With transition-state theory on HSE06-D3(BJ)//r2SCAN+rVV10, we obtain for the reaction MoOF4 → MoOF3* + F* at a full inhibitor layer of (dimethylamino)trimethylsilane (bound by SiMe3(NMe2) + H* → SiC3H9* + C2H7N; 2.8 per nm²) on amorphous SiO₂ surface bearing 4.1 OH groups per nm² (1.45 nm² cell, gas at 10 Pa) (remark: not checked against measurements; a product has no bond to the surface, and might desorb; an unconfirmed saddle; one patch of a glass that a learned potential made; the product can fall back, so it assumes a further step that takes 1 s; the slab has a lower form; with estimated vibrations) a log10 of the net rate per site in s⁻¹, ignoring competing reactions (250 °C) of -8.7, a log10 of the net rate per site in s⁻¹, ignoring competing reactions (400 °C) of -9.3 and a log10 of the net rate per site in s⁻¹, ignoring competing reactions (550 °C) of -10.1.

Calculations on the reaction N-H* + MoO2Cl2 → N-MoO2Cl* + HCl at a full inhibitor layer of hexafluoroacetylacetone (enol) (bound by Hhfac + NH2* → C5HO2F6* + NH3; 1.7 per nm²), less one molecule per cell, on NH₂/NH-terminated amorphous Si₃N₄ (4.3 NH₂/nm², 4.3 NH/nm²) (1.16 nm² cell, gas at 10 Pa) with transition-state theory on rev-vdW-DF2//r2SCAN+rVV10 (remark: not checked against measurements; from a constrained structure, not a true saddle; its edge-sharing tetrahedra may be unusually reactive; one patch of a glass that a learned potential made; the slab has a lower form; with estimated vibrations) yield a log10 of the net rate per site in s⁻¹, ignoring competing reactions (250 °C) of -1.8, a log10 of the net rate per site in s⁻¹, ignoring competing reactions (400 °C) of -1.5 and a log10 of the net rate per site in s⁻¹, ignoring competing reactions (550 °C) of -1.2.